{"formula": "otherwise Br-terminated Si(001)-(2×1)", "case": "reaction GeH4(g) → GeH3* + H* (dissociative adsorption) at the two atoms of one dimer (bare Si and bare Si), periodic surface cell, 2.36 nm²", "xc": "transition-state theory on HSE06-D3(BJ)//r2SCAN+rVV10 with a CCSD(T) cluster correction", "remark": "r2SCAN+rVV10 missed its lab check on barriers", "log10 of the rate constant of crossing the barrier in s⁻¹ (from the adsorbed state, 800 °C)": 10.8, "log10 of the rate constant of crossing the barrier in s⁻¹ (from the adsorbed state, 1000 °C)": 11.1}
{"formula": "otherwise H-terminated Si(001)-(2×1)", "case": "reaction Br* + H* → HBr(g) (recombinative desorption) at the two atoms of one dimer (Ge-Br and Ge-H), periodic surface cell, 2.36 nm²", "xc": "transition-state theory on ωB97M-V//r2SCAN+rVV10 with a CCSD(T) cluster correction", "remark": "r2SCAN+rVV10 missed its lab check on barriers; the products lie above the transition state; the saddle may be that of another motion", "log10 of the rate constant of crossing the barrier in s⁻¹ (400 °C)": -1.2, "log10 of the rate constant of crossing the barrier in s⁻¹ (600 °C)": 2.4, "log10 of the rate constant of crossing the barrier in s⁻¹ (800 °C)": 4.6, "log10 of the rate constant of crossing the barrier in s⁻¹ (1000 °C)": 6.1}
{"formula": "α-cristobalite SiO2(101) with 4.9 single silanols per nm²", "case": "reaction O-Hf(C5H5)(NMe2)2* + iPrOH → O-Hf(C5H5)(NMe2)(OiPr)* + HNMe2 (co-reactant's ligand exchange; following O-H* + HfCp(NMe2)3 → O-Hf(C5H5)(NMe2)2* + HNMe2; the grafted Hf is bonded to one O of the surface), 1.63 nm² cell", "xc": "transition-state theory on RPBE//r2SCAN+rVV10", "remark": "r2SCAN+rVV10 missed its lab check on barriers; a higher saddle may lie on the way; a lower path may exist", "log10 of the rate constant of crossing the barrier in s⁻¹ (from the adsorbed state, 100 °C)": -1.8, "log10 of the rate constant of crossing the barrier in s⁻¹ (from the adsorbed state, 200 °C)": 1.3}